{"compound": "Sc3Bi2Se", "space_group": "Fddd", "method": "r²SCAN", "r2SCAN product λ⟨ω²⟩ of EPC constant and mean square phonon frequency [meV²]": 95, "electron-phonon-coupling-weighted log-average phonon energy [meV]": 16.0}
{"compound": "MoNb", "space_group": "Pm-3m", "method": "r²SCAN", "D_calc [g/cm3]": 9.40, "formation energy with respect to competing phases [meV/atom]": -2, "cohesive energy [eV/atom]": 6.16, "density of states at the Fermi energy [per eV per atom]": 0.55}
{"compound": "Bi6Ge17Mg49Sb4", "space_group": "F-43m", "method": "HSE", "computed band-gap energy [eV]": 0.70}
{"compound": "BaF6Te", "space_group": "P212121", "method": "r²SCAN", "net magnetic moment μ [μB per atom]": 0.00}
{"compound": "RbGaP2", "space_group": "P21", "system": "temperature: 900, bands: hse06, carriers: holes, doping: 19", "method": "r2SCAN's bands fitted to HSE06's (with spin-orbit coupling)", "HSE06 band gap of the underlying bands, including spin–orbit coupling [eV]": 2.35}
{"compound": "Mn6O12Te", "space_group": "R-3", "method": "r²SCAN", "computed band-gap energy [eV]": 1.42}
{"compound": "LaNiO3", "space_group": "R-3c", "method": "r²SCAN", "D_calc [g/cm3]": 7.23, "cohesive energy [eV/atom]": 5.89, "density of states at the Fermi energy [per eV per atom]": 0.12, "experiment": "density 7.219 g/cm³ (rhombohedral)"}
{"compound": "BiZn(OH)Te2·3H2O", "space_group": "Cm", "method": "r2SCAN with spin-orbit coupling", "VB-edge spin splitting Δ_v from r2SCAN [meV]": 152, "r2SCAN k-linear spin-splitting coefficient at the VBM [eV Å]": 0.58, "Rashba-like share of the spin pattern at the top of the valence band (r2SCAN meta-GGA) [%]": 63, "uniaxial share of the spin texture around the valence band maximum, calculated with r2SCAN [%]": 96, "overall proportion of VBM spin polarization along one axis from r2SCAN [%]": 87}
{"compound": "NbMoSi4P8", "space_group": "Pm", "method": "r2SCAN+D4", "E_form [eV/atom]": -0.38}
{"compound": "In4Li2SSe4", "space_group": "P-3m1", "method": "r²SCAN", "computed Kane parameter E_p for the transition across the lowest direct bandgap [eV]": 0.04}
{"compound": "HgTl3", "space_group": "Pm-3m", "method": "r²SCAN", "E_form [eV/atom]": 0.02}
{"compound": "Cd2LaLi2Sb4Sc", "space_group": "P-3m1", "method": "GGA-PBEsol", "bulk modulus K [GPa]": 52}